DFT results

formula  space group  system  method  remark  result
one Bi atom on free-standing monolayer 1H-TaS2 with O in place of one S of the upper face  -  -  RPBE on rev-vdW-DF2 geometries  the same calculation in r2SCAN+rVV10 missed its lab check; a site away from the opening is lower  adsorption energy at the most stable site, relative to the isolated atom (positive = bound) 1.46 eV; energy relative to an adatom on the pristine sheet at its deepest site -0.02 eV
Ni_4 on clean ZrN(100)  -  no reaction with the surface  r²SCAN+rVV10  this method missed its lab check; the flat form isn't level  energy of the heaped or upright form less the flat-lying form 0.00 eV
amorphous InGaZnO4 (a-InGaZnO4)  -  O atom (bonded to 2 In and 1 Ga; 1.77 Å from the defect) at an O vacancy holding one H (charge -1; as H on metal; the missing O was bonded to 3 In; nearest metals In at 1.9 Å, In at 2.0 Å, In at 2.2 Å, Zn at 3.0 Å and In at 3.1 Å)  HSE06 on r²SCAN geometries  such values missed their lab check; a learned potential made the glass; it may ionize in a larger cell; metals trap two of the electrons, and in HSE06 such forms are almost never as stable as charge +1  ¹⁷O C_Q -3.99 MHz
amorphous indium gallium oxide (In:Ga = 1:2) with self-trapped holes forming a peroxide defect of charge +2  -  within a few Å of a VBM O site, initial bond lengths: O–Ga 1.80 Å, O–In 2.13 and 2.20 Å  DD-PBE0  a learned potential made the glass; not checked against measurements, and a related check on crystals missed; a single hole may be bound too weakly; one site in one model  effective electron–electron correlation energy U -0.71 eV
HfCl4···SiF2 reactant complex on the gas-phase insertion pathway to Hf(SiClF2)Cl3  -  S = 0  r²SCAN-D4//ωB97X-D3(BJ)  not checked against measurements  H − H(separated reactants) at 298 K -40.9 kJ mol⁻¹
polar orthorhombic (Pca21) ZrO2 with Mg on 3.12% of the cation sites and compensating vacancies on 1.56% of the O sites  -  (111) film at +1% biaxial strain, one quasi-random Zr31MgO63 cell, lowest unconstrained path found for polarization reversal in 32 formula units  DFT (LDA)  not checked against measurements; its saddle is one of uniform reversal  ferroelectric switching barrier 19.4 meV per formula unit
non-crystalline In–Ga–Zn oxide with [In]:[Ga]:[Zn] = 1:1:2  -  O atom (bonded to 2 Ga and 1 Zn; 3.13 Å from the defect) at interstitial H (charge +1; as a hydroxyl; nearest metals Ga at 2.4 Å, Zn at 2.6 Å, Zn at 2.8 Å, Ga at 2.8 Å and In at 3.0 Å)  DFT-r2SCAN  not checked against measurements; a learned potential made the glass; without the cell's charged background, about 0.2 eV higher per unit of positive charge; with the core hole its sign may differ  O 1s binding energy shift in the initial-state approximation, relative to the O mean in the pristine film -0.18 eV; O 1s BE shift (initial state only, same atom, defective minus pristine) 0.06 eV
elementary step *CH3CH2OH + *N(CH3)2 → *HN(CH3)2 + *CH3CH2O on the W(110) surface  -  -  RPBE//rev-vdW-DF2  -  E_act vs. separately adsorbed reactants 0.41 eV
the reaction CHC(O)O* + O* → CC(O)O* + OH* on Ir(211)  -  -  rev-vdW-DF2  -  stretched C-H bond length in the TS geometry (bond breaking) 1.41 angstrom; H-O bond length in the transition state (forming bond) 1.22 angstrom; magnitude of the TS imaginary frequency with the slab atoms held fixed 1465 1/cm; net Bader charge of the adsorbate at the transition state -1.44 e; zero-point energy correction to the forward activation energy -0.14 eV
the reaction 2 [AlCl3]2(g) + 1/2 [ScCl3]2(g) + 6 H2(g) → Al3Sc(s) + AlCl3(g) + 12 HCl(g)  -  -  ωB97M(2) with measured sublimation enthalpies and rev-vdW-DF2's formation energy of the solid  the same calculation in ωB97M-V missed its lab check  ΔH_298K for the reaction 15.26 eV
short-circuited TiN(111)/AlN(0001)/TiN(111) capacitor with a wurtzite film and Ti-terminated electrodes  -  6 cation monolayers, single-domain state, abrupt contacts to rs-TiN strained onto the film  LDA on r²SCAN+rVV10 geometries  the same calculation in HSE06 missed its lab check; the film is so thin that its interfaces distort its middle; sensitive to spin  electron Schottky barrier height with polarization pointing away from the interface 1.95 eV; electron SBH at the interface on the head side of the polarization vector 2.15 eV; hole barrier Φ_h at the interface with negative bound polarization charge 2.39 eV; Schottky barrier for holes Φ_Bp (P toward the contact) 2.18 eV
H interstitial in 3:1:1 (In:Ga:Zn) amorphous In-Ga-Zn oxide  -  168-atom supercell, sample 2  HSE06 + transition-state theory with r²SCAN prefactors  a learned potential made the glass; the activation energy is too high, to judge by measurements; the highest saddle's energy is only estimated  log10 D (cm²/s) at 100 °C, q = +1 -18.6; log10 D (cm²/s) at 200 °C, q = +1 -14.8; log10 D (cm²/s) at 300 °C, q = +1 -12.4; log10 D (cm²/s) at 400 °C, q = +1 -10.8
gas-phase dissociative ionization e⁻ + IrCp(CO)(OH2) → Ir(CO)(OH2) + Cp⁺ + 2 e⁻  -  -  B2GP-PLYP-D3(BJ)//ωB97X-D3(BJ)  not checked against measurements  thermochemical threshold E_th(0 K) 11.22 eV
amorphous C96H54 (a-C:H, [H] = 36 at.%)  -  one Kr atom, one cell's permeation bottleneck, inside a ring of 24 C, center 1.75 Å from the nearest original glass atom position, tightest contact 2.17 Å from Kr to H  PBE0-D3(BJ) on r²SCAN+rVV10 geometries  not checked against measurements; the glass is a bond-switching model  permeation barrier (highest point on the lowest-barrier path through the glass, relative to the free gas) 2.11 eV; activation energy for diffusion, from the most stable site to the top of the easiest path through the glass 2.36 eV
an N dangling bond (backed by three Ga) near the interface of Al2O3 on GaN(0001)  -  1.1 Å into the GaN from interface 2, the N face, (000-1), of GaN against Al2O3, total charge 0, reaction: N• + H2 → N-H + H  LC-ωPBE  one path at one site in one model; the released atom ends up bonded, not free; a doubtful saddle; no saddle lies above both ends; not checked against measurements  reverse reaction barrier 0.88 eV
hexagonal lanthana  #164  point defect F_O, charge 0, spin 1/2, on the O site with 6 La at a mean 2.73 Å, about C3v symmetry, nucleus: La with 7 O at 2.35 to 2.73 Å, 3.88 Å from the atom with the most spin, mean of 3 alike  DFT-HSE06  hardly checked against measurements for such a metal; this charge is never the stable one; the defect's images may have set the spin's place; the orbital term is left out, and may be large; the isotropic part lacks core polarization  smallest-magnitude principal value of the ¹³⁹La hyperfine tensor 2.05 MHz; intermediate-magnitude principal value of the HFC tensor A(¹³⁹La) 2.23 MHz; lanthanum-139 principal hyperfine constant A_zz (largest in magnitude) 2.33 MHz
iPrOH adsorbed on bare monoclinic WO3(001)  -  intact molecule, surface coverage 0.92 nm^-2  r²SCAN+rVV10  distant slab atoms move, so it may depend on the cell's size  surface deformation energy 0.30 eV; adsorbate distortion energy 0.09 eV; E_int between the deformed adsorbate and surface -1.91 eV; nonlocal dispersion component of E_ads -0.38 eV
near-interface O dangling-bond defect (O bonded to two Al) with additional H in a-Al2O3/monolayer MoS2  -  depth in a-Al2O3 = 1.2 Å, relative to interface 1  r²SCAN+rVV10  one site in one model; a lower structure may be missing; not checked against measurements  binding energy (positive if bound) relative to interstitial H 6.5 Å into the amorphous Al2O3 (Fermi level at the VBM of monolayer MoS2) 1.44 eV; binding energy (positive if bound) relative to interstitial H 6.5 Å into the amorphous Al2O3 (Fermi level at mid-gap of monolayer MoS2) 1.58 eV; binding energy (positive if bound) relative to interstitial H 6.5 Å into the amorphous Al2O3 (Fermi level at the CBM of monolayer MoS2) 1.58 eV
SiHI adsorbed on Si-terminated tetragonal MoSi2(112)  -  -  rev-vdW-DF2  -  net atoms-in-molecules (AIM) charge of the adsorbate 0.00 e; ΔΦ upon adsorption (1 adsorbate per 1.24 nm²) 0.18 eV; ω_max of the adsorbate (harmonic) 2110 1/cm
gallium-doped ZrO2 in the polar Pca2_1 phase, Ga on 6.25% of cation sites with compensating V_O on 1.56% of O sites  -  fully relaxed, single Zr30Ga2O63 SQS  DFT-PBEsol  not checked against measurements  VRH bulk modulus 194 GPa; Hill-averaged shear modulus 85 GPa
the gas-phase reaction CF2CCHCCF → CF2CCCCF + H  -  -  rev-vdW-DF2//PBE0-D3(BJ)  -  ΔH_rxn at 298 K 324.0 kJ mol⁻¹
cyclo[C(CH)CHCHCHCH] adsorbed on Ni-terminated δ-Ni2Si(100) (axes b < a < c)  -  -  optB88-vdW//rev-vdW-DF2  the same calculation in rev-vdW-DF2 missed its lab check  formation energy w.r.t. CH4(g) + H2(g) 6.10 eV
Al-site P at the [1-10] symmetric tilt Σ3 (112) grain boundary in CsCl-type RuAl  -  Γ = 1/0.87 atoms/nm²  DFT-r2SCAN  not checked against measurements; the host has moments that may be an artifact  E_seg at the most stable segregation site, relative to a substitutional site in bulk RuAl (negative if bound) 0.06 eV
Ge-alloyed polar Pca2₁ ZrO2 with Ge on 6.25% of cation sites  -  lattice-matched to the polar phase's (111) plane under -1% biaxial strain, own minimum-energy orientation, cation disorder from a single Zr30Ge2O64 SQS  DFT (LDA)  not checked against measurements  calculated electronic band gap (counting any defect levels) 3.68 eV
amorphous SiO2 with 4.1×10¹⁴ OH/cm²  -  reaction [C4H7O2]* + Ru(EtCp)2 → EtCp* + [C4H7O2]Ru(EtCp) (Ru(EtCp)2 = bis(ethylcyclopentadienyl)ruthenium) at a full inhibitor layer of butanoic acid (bound by nPrCOOH + OH* → C4H7O2* + H2O; 3.4 per nm²), less one molecule per cell,, 1.45 nm² surface unit cell, gas-phase pressure of 10 Pa  transition-state theory on HSE06-D3(BJ)//r²SCAN+rVV10  not checked against measurements; from a constrained structure, not a true saddle; one patch of a glass that a learned potential made; the slab has a lower form; with estimated vibrations  decadic logarithm of the rate coefficient in s⁻¹ for reaction out of the adsorbed state at 250 °C -30.6
amorphous In-Ga-Zn oxide (In:Ga:Zn = 10:1:1)  -  O atom (bonded to 3 In and 1 Zn; 3.36 Å from the defect) at interstitial H (charge -1; as a hydroxyl; nearest metals In at 2.6 Å, Ga at 2.7 Å, In at 2.7 Å, In at 3.1 Å and Zn at 3.2 Å)  DFT-r2SCAN  such values missed their lab check; a learned potential made the glass; metals trap two of the electrons, and in HSE06 such forms are almost never as stable as charge +1; includes a lasting rearrangement of the glass  ¹⁷O C_Q 2.66 MHz; quadrupole asymmetry parameter η 0.76
otherwise clean Ge(001)-2×1 in which the first atom's dimer partner is one C atom  -  reaction H* + H* → H2(g) (recombinative desorption) at neighbouring atoms of two dimers in one row (Ge-H and Ge-H), surface supercell of 2.56 nm²  RPBE//r²SCAN+rVV10  not checked against measurements; a structure isn't fully relaxed; its electronic state is in doubt  reaction energy with products still adsorbed 0.93 eV
the gas-phase dissociative electron attachment e⁻ + CF3CH=CF2 → CF2=CH⁻ + CF3  -  parent molecule: 1,1,3,3,3-pentafluoropropene  B2GP-PLYP-D3(BJ)//ωB97X-D3(BJ)  not checked against measurements  thermochemical threshold E_th(0 K) 2.82 eV
freestanding (11-20)-oriented α-Al2O3 (corundum structure, R-3c) film 10 cation layers thick  -  4.8 x 4.8 x 13.0 Å reference cell for hkl, uncovered surfaces  r²SCAN on r²SCAN+rVV10 geometries  not checked against measurements  E_surf (mean of both faces) 2.29 J m-2; energy relative to the bulk α (corundum, R-3c) phase 254.0 meV per cation; magnitude of the vacuum-level step across the film 0.00 eV
aqueous-phase [Cr(NH3)4(OH)(H2O)]2+  -  octahedral, S = 3/2  B3LYP-D4/C-PCM with no outer waters  -  bond length r(O-H) at the H bearing the most positive charge 0.972 angstrom; ZPVE 507.9 kJ mol⁻¹; CN of Cr 6
Cu self-adatom at a close-packed step on Cu(100), Ti impurities filling alternate edge positions  -  -  DFT-PBEsol  the added element's arrangement is assumed  energy at the lower step edge relative to the terrace -0.531 eV
polar orthorhombic (Pca21) Hf0.5Zr0.5O2 with Ge on 6.25% of the cation sites  -  (111) film at -1% biaxial strain, one quasi-random Hf15Zr15Ge2O64 cell, uniform polarization reversal with oxygen crossing the cation planes, through Pbcm  DFT-r2SCAN  the same calculation in r2SCAN+rVV10 missed its lab check; real films switch at far lower fields  E_c (intrinsic, max. path slope, forward) 18.7 MV/cm; intrinsic coercive field from the maximum slope of the switching path, backward 19.2 MV/cm